sapphire (alumina), La_Al–Ge_Al center, charge 0, spin 1/2, about C1 symmetry, nucleus: O with 3 Al at 1.87 to 2.00 Å and 1 Ge at 2.15 Å, 2.15 Å from the atom with the most spin / HSE06 hybrid DFT (remark: this charge is never the stable one) / ¹⁷O principal hyperfine coupling constant (smallest in magnitude) -36.8 MHz / principal component of A(¹⁷O) with the second-largest magnitude -36.9 MHz / ¹⁷O principal hyperfine coupling constant (largest in magnitude) -63.9 MHz / core spin-polarisation contribution to A_iso(¹⁷O) 6.66 MHz
monoclinic hafnium oxide, La_Hf–La_Hf center, charge -1, spin 1/2, about C1 symmetry, nucleus: O with 3 Hf at 2.05 to 2.17 Å, 2.8 Å from the atom with the most spin / HSE06 hybrid DFT (remark: this charge is never the stable one) / ¹⁷O principal hyperfine coupling constant (smallest in magnitude) -1.16 MHz / principal component of A(¹⁷O) with the second-largest magnitude -1.33 MHz / ¹⁷O principal hyperfine coupling constant (largest in magnitude) -18.2 MHz / core spin-polarisation contribution to A_iso(¹⁷O) 4.59 MHz